{"formula": "baddeleyite-type HfO₂", "case": "(Nb(Hf) + In(Hf)) complex, charge +1, spin 1/2, about C1 symmetry, nucleus: O with 3 Hf at 2.04 to 2.19 Å, 2.71 Å from the atom with the most spin", "xc": "PBEsol on HSE06 geometries", "remark": "the sign means little, as η is near 1", "¹⁷O quadrupolar coupling constant C_Q [MHz]": -1.48}
{"formula": "non-crystalline In–Ga–Zn oxide with [In]:[Ga]:[Zn] = 1:4:1", "case": "O atom (of a hydroxyl; neighbours Ga at 2.00 Å (which has 5 O), Zn at 2.00 Å (4 O), Zn at 2.12 Å (4 O); H at 0.981 Å; 0.98 Å from the defect) at interstitial H (charge -1; as a hydroxyl; nearest metals Zn at 2.4 Å, Ga at 2.5 Å, Zn at 2.6 Å, Ga at 2.6 Å and In at 3.1 Å)", "xc": "r2SCAN", "remark": "such values missed their lab check; a learned potential made the glass; metals trap two of the electrons, and in HSE06 such forms are almost never as stable as charge +1; includes a lasting rearrangement of the glass", "¹⁷O NMR quadrupolar coupling parameter C_Q [MHz]": -4.45, "η_Q": 0.52}
{"formula": "hydroxylated (0001) surface of α-Al₂O₃ with a bridging OH density of 15.3 nm⁻²", "case": "C atom (in C10H14IrO4; bonded to O and 2 C; C-O 1.28 Å, C-C 1.40 to 1.50 Å; one of 2 alike) of the adsorbed product of the step O-H* + Ir(acac)3 → O-Ir(acac)2* + Hacac, surface coverage 0.73 nm⁻²", "xc": "PBEsol ΔSCF on r²SCAN+rVV10 geometries", "remark": "not checked against measurements; the product may have lower forms; less sure, as electrons probably drifted into a level that the hole pulls down", "core-level C 1s binding-energy shift (relative to C bonded to O and 2 C in gaseous Ir(acac)3) [eV]": -1.09}
{"formula": "diamond(111), with one H on each top C atom", "case": "Hf atom (in C6H18HfN3; bonded to 3 N, and to C of the surface) of the adsorbed product of the step C-H* + Hf(NMe2)4 → C-Hf(NMe2)3* + HNMe2, surface coverage 1.14 nm⁻²", "xc": "PBEsol ΔSCF on r²SCAN+rVV10 geometries", "remark": "its lab check passed, but had no case like this; its calibration, in a metal, may not carry over; the product may have lower forms; less sure, as electrons probably drifted into a level that the hole pulls down; less sure for a transition metal in a compound", "E_B(Hf 4f7/2) (adsorbate-free surface E_vac = 0, calibrated to one experimental line) [eV]": 19.70}
{"formula": "F-terminated bixbyite Y₂O₃(111) (fluorinated, 3.1 bridging F nm⁻²) with an additional 3.1 HF nm⁻² adsorbed", "case": "1.94 nm² slab cell", "xc": "r²SCAN+rVV10", "remark": "a rebuilt layer, which a real surface needn't reach; from a provisional projection", "initial-state average ICOHP of the back bonds to Y left unbroken, for surface O that gains 1 added H neighbors [eV]": -4.39, "mean ICOHP of the intact O–Y back bonds after modification, for surface O bonded to 1 added H [eV]": -2.37}
{"formula": "elementary step Si₃H₈* → SiH₃SiHSiH₃* + H* on the Cl-precovered (8.8 per nm²) Si-terminated RhSi(011) surface of MnP type, axes b < a < c", "case": "slab cell with a surface area of 1.58 nm²", "xc": "harmonic transition-state theory on RPBE//rev-vdW-DF2", "remark": "the barrier may be far too high, as the path may not begin at the reactant's lowest pose; the layer rearranges into a higher form than its reference, and a lower one may exist; the barrier may be too low, as DFT didn't follow the whole path; the reactant is unbound in this method, so this means little", "log10 of the forward rate constant in s⁻¹ at 200 °C": 0.7, "log10 of the forward rate constant in s⁻¹ at 300 °C": 2.7, "log10 of the forward rate constant in s⁻¹ at 400 °C": 4.1}
{"formula": "bare CoSi2(111), ending in a Si-Co-Si trilayer", "case": "Br atom (in Br3Ti; bonded to Ti) of reacted TiBr4 (split into Br3Ti (on Co and Si) and Br (on Co and Si)), coverage 0.91 per nm²", "xc": "r²SCAN on r²SCAN+rVV10 geometries", "remark": "other products may be lower", "ground-state partial charge on Br from Bader analysis [e]": -0.52, "Bader charge of Br with the core hole (hole charge included) [e]": 0.03, "ΔN_Bader of the adsorbate (core-hole state minus ground state, overestimates charge transfer)": 0.72}
{"formula": "Hf on Si's site near the interface of Hf0.5Zr0.5O2/SiO2 on Si(001)", "case": "0.1 Å from interface 2 (first SiO₂/Hf₀.₅Zr₀.₅O₂ interface), on the a-Hf₀.₅Zr₀.₅O₂ side, 4 O in the site's coordination shell", "xc": "TASK", "remark": "one site in one model; one charge is only metastable; not converged with the cell's size; the same calculation in HSE06 missed its lab check", "Fermi energy relative to the Si VBM at which charge states 0 and -1 are equally stable [eV]": 2.35}
{"formula": "Si₀.₅Ge₀.₅(100)(2×1) with one Cl per dimer atom", "case": "etch step (*Ge)(*Si)GeCl2 + Cl(g) → (*Ge)GeCl3 + *Si• (Cl• breaking the Ge-Si back bond, from the Ge side; once the site has reacted with 1 Cl2), at a site where one Ge atom starts bonded to Cl at 2.18, Cl at 2.27, Si at 2.44, Ge at 2.53 Å, 1.22 nm² cell", "xc": "transition-state theory on HSE06-D3(BJ)//r²SCAN+rVV10 with a ωB97M-V cluster correction", "remark": "r2SCAN+rVV10 missed its lab check on barriers; includes the strain of a crowded layer; one random arrangement of the alloy; semilocal DFT tends to lower or remove radicals' barriers; the path was followed in a higher electronic state; the saddle may be that of another motion; without the halogen atom's spin-orbit coupling", "log10 of the reaction rate per free site (s⁻¹) from the gas at 1 Torr and 25 °C": 3.8, "log10 of the reaction rate per free site (s⁻¹) from the gas at 1 Torr and 250 °C": 4.0, "log10 of the reaction rate per free site (s⁻¹) from the gas at 1 Torr and 600 °C": 4.1}
{"formula": "shorted ferroelectric capacitor with P4mm PbZr₀.₅Ti₀.₅O₃(001) meeting the terminal Ir plane of IrAl(001) at both interfaces", "case": "17 cation planes thick, ending in PbO, ordered alloy, CsCl-type IrAl strained to fit the film, abrupt single-domain model", "xc": "TASK on r²SCAN+rVV10 geometries", "remark": "the same calculation in r2SCAN+rVV10 missed its lab check; the electrode is strained by up to 5.7%; includes any change in the interface's bonding", "ferroelectric modulation of the electron barrier height (polarisation away from minus towards the electrode) [eV]": -0.17}
{"formula": "initially bare 4H-SiC(11-20), after adsorbing 7.5 Br per nm²", "case": "1.07 nm² cell", "xc": "rev-vdW-DF2//r²SCAN+rVV10", "remark": "r2SCAN+rVV10 missed its lab check on level shifts", "ΔV_vac relative to the unmodified surface, referenced to the bulk-like potential in the slab interior [eV]": 0.33}
{"formula": "(0001) face of beta-Si₃N₄ carrying 6.0 NH₂ sites and 6.0 NH sites per nm²", "case": "band of the bend of NH bonded to Ru and Si (mixed with the bend of NH bonded to two Si; rock of CH2 bonded to two C; the lower in wavenumber of 2 such; one mode per cell) at the reacting site after the step N-H* + Ru(EtCp)(dmpd) → N-Ru(EtCp)* + Hdmpd (dmpd = 2,4-dimethylpentadienyl), 1.5 nm² per periodic cell", "xc": "r²SCAN+rVV10", "remark": "not checked against measurements; the product may have lower forms", "integrated IR absorption intensity per cell, polarised along the surface normal [km/mol]": 0.1}
{"formula": "Al3Sc", "sg": "Pm-3m", "case": "randomly placed In atoms on Al sites, 5.8 per 100 lattice sites, or 8% of the Al sites, atoms at rest, averaged over directions", "xc": "PBEsol + Kubo-Greenwood", "remark": "the extrapolation to zero broadening is over 20% unsure", "residual resistivity ρ_0 [μΩ cm]": 4.2, "residual resistivity per unit defect concentration [μΩ cm per % of sites]": 0.73}
{"formula": "GaP", "case": "(Hᵢ + S(P)) complex, charge 0, atom: P with 4 Ga at 2.33 to 2.37 Å, 2.8 Å from the defect", "xc": "r²SCAN ΔSCF", "remark": "such values missed their lab check, which had only other elements; one k-point can split like atoms by about 0.3 eV", "P 2p binding energy shift with respect to the pristine bulk [eV]": -0.15, "initial-state term of ΔE_B(P 2p) (defective minus perfect crystal) [eV]": -0.15, "final-state contribution to the P 2p core-level shift relative to the perfect crystal [eV]": 0.00}
{"formula": "interstitial O₂ in a-InGaZnO₄ (cooling rate 3 K/ps)", "case": "mean over sites next to voids", "xc": "HISS", "remark": "a learned potential made the glass; not checked against measurements; it may sooner change its charge at most sites; a lower hop is often missed; one hop doesn't show how mobile it is; the sites that gave a value needn't be typical", "lowest single-hop diffusion barrier for O₂ (q = 0) [eV]": 1.82}
{"formula": "reaction Hf(HN(CH3)2)(N(CH3)2)CpN* → Hf(N(CH3)2)CpN* + HN(CH3)2* on Hf/N-terminated HfN(100)", "xc": "harmonic transition-state theory on rev-vdW-DF2", "remark": "this method missed its lab check on barriers; the barrier may be far too high, as the path may not begin at the reactant's lowest pose; no saddle, as the path falls straight to the products", "log10 of the forward rate constant in s⁻¹ at 200 °C": 3.8, "log10 of the forward rate constant in s⁻¹ at 300 °C": 5.5, "log10 of the forward rate constant in s⁻¹ at 400 °C": 6.7, "log₁₀(k_−1/s⁻¹), reverse step, per site with θ = 1 for each reacting adsorbate, T = 300 °C": 1.9}
{"formula": "In-Ga-O in the amorphous phase (In:Ga at. ratio 1:1)", "case": "H atom (neighbours In at 1.74 Å (which has 4 O); nearest O at 2.60 and 2.67 Å) at an O vacancy with one H 2.1 Å away (charge -1; as H on metal; the missing O was bonded to 2 In and 1 Ga; the metals nearest to the vacant site are Ga at 1.6 Å, In at 2.0 Å, In at 2.2 Å, In at 3.7 Å and Ga at 3.7 Å)", "xc": "LAK on r²SCAN geometries", "remark": "such values missed their lab check, which had only other elements; a learned potential made the glass; it may ionize in a larger cell; metals trap two of the electrons, and in HSE06 such forms are almost never as stable as charge +1", "²H C_Q [MHz]": 0.060, "η_Q": 0.17}
{"formula": "In-Zn-O in the amorphous phase (In:Zn at. ratio 1:3)", "case": "In atom (with a share of the trapped electrons; neighbours O at 2.03, 2.15 and 2.17 Å; nearest metal Zn at 2.50 Å; 1.77 Å from the defect) at an O vacancy with one H 3.4 Å away (charge -1; as H on metal; the missing O was bonded to 4 Zn; the metals nearest to the vacant site are In at 1.8 Å, Zn at 1.9 Å, Zn at 1.9 Å, Zn at 2.7 Å and Zn at 3.1 Å)", "xc": "HSE06 ΔSCF on r²SCAN geometries", "remark": "not checked against measurements; a learned potential made the glass; it may ionize in a larger cell; metals trap two of the electrons, and in HSE06 such forms are almost never as stable as charge +1; without the cell's charged background, about 0.2 eV higher per unit of positive charge", "indium 3d core-level binding energy minus its mean value in the film without defects [eV]": -0.36}
{"formula": "perovskite BaTiO₃ with 4 K for Ba and 4 Nb for Ti per 8 formula units", "case": "single SQS cell, no applied stress, Cc space group", "xc": "PBEsol", "remark": "not checked against measurements", "lowest optical phonon frequency at q = 0 (40-atom cell, no non-analytic correction) [cm⁻¹]": 63, "highest optical phonon frequency at q = 0 (40-atom cell, no non-analytical correction) [cm⁻¹]": 846}
{"formula": "Br in place of one Si atom 5.4 Å below the Si-terminated C49-TiSi2(021) surface", "case": "axes a < c < b", "xc": "r²SCAN+rVV10 on rescaled rev-vdW-DF2 geometries", "remark": "the same calculation in rev-vdW-DF2 missed its lab check on pure metals; the real surface would probably be partly covered by its own adatoms", "substitution energy ΔE_sub (Br source: HBr gas minus 0.5 H₂, Si sink: solid Si) [eV]": 3.08}
{"formula": "aqueous cleavage of the Si-O bond of SiF-O at a bridgehead of the cage Si(OSiH2O)3SiH (a cluster model of SiO2) by HF", "case": "3 additional explicit H₂O, etchant at 1 mol L⁻¹, associative reaction path", "xc": "r²SCAN-D4/SMD//B3LYP-D4", "remark": "this method missed its lab check", "reactant-complex free energy at 25 °C, referenced to the free reactants [kJ/mol]": 35.7, "ΔG‡(TS1) vs. separated reactants (Si–F formation + H transfer, 25 °C) [kJ/mol]": 53.1, "Gibbs free energy at 25 °C of adduct intermediate Int1 referenced to the infinitely separated reactants [kJ/mol]": 33.9, "free energy of intermediate 2 (an adduct) with respect to the isolated reactants at 25 °C [kJ/mol]": 37.0, "free energy at 25 °C of the third activated complex (cleavage of the Si-O bond) with the separated reactants taken as zero [kJ/mol]": 39.8, "ΔG_PC relative to isolated reactants (T = 25 °C) [kJ/mol]": 7.8}
{"formula": "Mo₃Si", "sg": "Pm3̄n", "case": "Cr₃Si-type, (001)[010] shear, other stress components relaxed", "xc": "r2SCAN", "remark": "past the first instability in r2SCAN", "lowest phonon frequency at 31.5% shear strain (small-supercell wavevectors, translational modes excluded, negative if imaginary) [THz]": -1.42}
{"formula": "SiH3(NMe2) adsorbed on Ge(100)-(2×1), with one SH and one H on each dimer, and every SH on the same side of the row", "case": "coverage 0.78 per nm², reacted: SiC2H10N (with H from the surface, unbound)", "xc": "RPBE-D3//r²SCAN+rVV10", "remark": "not checked against measurements; other products may be lower", "energy change on reactive adsorption of the gas-phase molecule (negative if exothermic) [eV]": -0.61}
{"formula": "W₂N", "sg": "I4₁/amd", "case": "freestanding 0.78-nm-diameter nanowire oriented along the [110] direction, 24-atom W₁₆N₈ repeat unit, axial transport at 300 K", "xc": "r2SCAN", "remark": "not checked against measurements; partly reconstructed from the ideal cut; magnetic here, unlike the bulk, perhaps spuriously; functionals differ widely on its moments; its moments gain little, and may vanish with more k-points", "ballistic-limit conductance (chemical potential shift Δμ = -0.2 eV) [G₀]": 1.57, "ballistic-limit conductance (chemical potential shift Δμ = -0.1 eV) [G₀]": 1.84, "ballistic-limit conductance (chemical potential shift Δμ = +0.1 eV) [G₀]": 1.14, "ballistic-limit conductance (chemical potential shift Δμ = +0.2 eV) [G₀]": 1.88}
{"formula": "Ta-doped Zn₂SnO₄ (P₄₁₂₂), 6.25% Ta_Zn, 1.5×10²¹ cm⁻³", "case": "periodic supercell, dopant charge state q = 0, site next to 6 O, undoped r2SCAN cell parameters, site point group 1, SOC not included", "xc": "HSE06 on r²SCAN geometries", "remark": "not checked against measurements", "supercell magnetic moment per dopant atom [μB]": 1, "magnetic moment of the tantalum atom [μB]": 0.70, "local magnetic moment on the neighbors of Ta [μB]": 0.05}
{"formula": "Ir self-diffusion along the coincidence interface of Ir(111) with bcc Ta(110)", "case": "coincidence lattice with 6:5 surface cells, θ = 19.5°, ε(Ta) = 0.8%, -1.3%", "xc": "RPBE", "remark": "the same calculation in r2SCAN missed its lab check; an idealized interface; metastable, as the host can rebuild around the defect", "v_Ir migration energy, [1̄01] direction [eV]": 1.36, "v_Ir migration energy, [12̄1] direction [eV]": 1.41}
{"formula": "Si(001)–Si₄O₅N₂ interface", "case": "N atom (bonded to 3 Si at 1.72 to 1.77 Å; 3.3 Å from the defect's centre; 4.0 Å into the amorphous Si4O5N2 from the interface) at an N dangling bond (backed by two Si) with S in place of the N (charge 0; 4.0 Å into the amorphous Si4O5N2 from the interface) in a stack", "xc": "PBEsol ΔSCF on HSE06 geometries", "remark": "atoms' shifts narrowly missed their lab check; one small model of the interface", "N 1s CLS vs. the same atom with the defect absent [eV]": 0.12, "N 1s ΔBE, initial-state part (with defect minus without, same atom) [eV]": 0.18, "N 1s ΔBE, final-state part (with defect minus without, same atom) [eV]": -0.06}
{"formula": "gaseous NiPr", "case": "name: isopropylnitrene", "xc": "G0W0@ωB97X-D3(BJ)//ωB97X-D3(BJ)", "remark": "not checked against measurements", "E_B of occupied level 13 (numbered from the HOMO, degenerate levels grouped) [eV]": 19.2, "E_B of occupied level 14 (numbered from the HOMO, degenerate levels grouped) [eV]": 22.7, "E_B of occupied level 15 (numbered from the HOMO, degenerate levels grouped) [eV]": 23.0, "E_B of occupied level 16 (numbered from the HOMO, degenerate levels grouped) [eV]": 23.9, "E_B of occupied level 17 (numbered from the HOMO, degenerate levels grouped) [eV]": 26.8, "E_B of occupied level 18 (numbered from the HOMO, degenerate levels grouped) [eV]": 28.1}
{"formula": "reaction Ru(dmpd)2(g) + 1/2 CH3OH(g) → Ru(s) + 2 Hdmpd(g) + 1/2 CO(g)", "case": "Hdmpd: 2,4-dimethyl-1,3-pentadiene, dmpd: 2,4-dimethylpentadienyl", "xc": "ωB97M-V with measured sublimation enthalpies", "remark": "this method missed its lab check", "heat of reaction at 298 K (ΔH) [eV]": -1.00}
{"formula": "Zn2SnO4 (P4122) with Ga on 6.25% of the Zn sites (1.5×10²¹ cm⁻³)", "case": "periodic array of neutral dopants, site beside 6 O, at the undoped r2SCAN lattice, site symmetry 2, no spin-orbit coupling", "xc": "r2SCAN", "remark": "not checked against measurements; another form is close in energy, and other methods may prefer it", "E_F − E_CBM of the pure host at equal electron concentration with a homogeneous compensating background charge [eV]": 1.388}
{"formula": "gaseous Sc(NMe2)2(OH)", "case": "name: bis(dimethylamido)(hydroxo)scandium", "xc": "binary-encounter-Bethe (BEB) theory on Hartree-Fock orbitals with an ωB97M-V threshold", "remark": "not checked against measurements", "electron-impact total ionization cross section (TICS) at 8 eV [Å²]": 0.0562, "electron-impact total ionization cross section (TICS) at 10 eV [Å²]": 0.651, "electron-impact total ionization cross section (TICS) at 12 eV [Å²]": 1.39, "electron-impact total ionization cross section (TICS) at 15 eV [Å²]": 3.22, "electron-impact total ionization cross section (TICS) at 20 eV [Å²]": 7.56, "electron-impact total ionization cross section (TICS) at 30 eV [Å²]": 14.1}
{"formula": "amorphous In-Ga-Zn oxide (In:Ga:Zn = 3:2:1)", "case": "O atom (neighbours In at 2.06 Å (which has 5 O), In at 2.07 Å (6 O), In at 2.13 Å (5 O)), defect-free, quenched sample 6, 1 eV broadening, energy scale calibrated to ZnO's measured peak", "xc": "LAK with a full core hole on r²SCAN geometries", "remark": "such values missed their lab check; a learned potential made the glass", "X-ray absorption onset E_onset at the O K edge (0.25 Mb criterion) [eV]": 531.45, "centroid energy of the O K-edge absorption spectrum between 528 and 548 eV [eV]": 538.22, "O K-edge XANES peak energy (peak 1 of 3) [eV]": 533.0, "absorption peak position E_peak at the O K edge (peak 2 of 3) [eV]": 536.5, "energy of the 3rd of 3 absorption maxima at the oxygen K edge [eV]": 538.7}